Simulation summary

r2SCAN+SOC run on NbCu₃O₄ (I-42m, tetragonal), hole carriers (remark: The undoped crystal's own electrons and holes change the coefficient by 10 μV/K or more up to 10²¹ per cm³ at 300 K, up to 10²¹ at 600 K and up to 10²¹ at 900 K, and the second set's often at heavier doping and lower temperature too. Those values, of which some even have their sign reversed, hang on the overlap, and on giving electrons and holes the same relaxation time. r2SCAN can close a real gap. HSE06 gives these bands a gap of 1.35 eV) finished: Seebeck coefficient at 900 K (doping 1e+18 per cm³) = -85 μV/K, Seebeck coefficient at 900 K (doping 1e+19 per cm³) = -85 μV/K, Seebeck coefficient at 900 K (doping 1e+20 per cm³) = -83 μV/K, Seebeck coefficient at 900 K (doping 1e+21 per cm³) = -29 μV/K
r2SCAN+SOC run on Sr2Al2O5 (Ima2), electrons finished: Seebeck coefficient at 900 K (doping 1e+18 per cm³) = -549 μV/K, Seebeck coefficient at 900 K (doping 1e+19 per cm³) = -352 μV/K, Seebeck coefficient at 900 K (doping 1e+20 per cm³) = -168 μV/K
HSE06+SOC run on HfBa₂Se₂S₂ (I4/mmm, tetragonal), conduction electrons finished: Seebeck coefficient at 900 K (doping 1e+18 per cm³) = -540 μV/K, Seebeck coefficient at 900 K (doping 1e+19 per cm³) = -343 μV/K, Seebeck coefficient at 900 K (doping 1e+20 per cm³) = -148 μV/K
r2SCAN+SOC run on SnHgTl₂Te₄ (I-42m, tetragonal), conduction electrons (remark: The undoped crystal's own electrons and holes change the coefficient by 10 μV/K or more up to 10¹⁸ per cm³ at 300 K, up to 10¹⁹ at 600 K and up to 10¹⁹ at 900 K, and the second set's often at heavier doping and lower temperature too. Those values hang on the gap, and on giving electrons and holes the same relaxation time. r2SCAN usually makes a gap too narrow. HSE06 gives these bands a gap of 0.38 eV) finished: Seebeck coefficient at 900 K (doping 1e+18 per cm³) = -149 μV/K, Seebeck coefficient at 900 K (doping 1e+19 per cm³) = -185 μV/K, Seebeck coefficient at 900 K (doping 1e+20 per cm³) = -176 μV/K, Seebeck coefficient at 900 K (doping 1e+21 per cm³) = -81 μV/K